HSE06 hybrid DFT predicts that Ba₅PbMo₄O₁₈ [No. 5] has an atomic volume of 15.1 Å³/atom.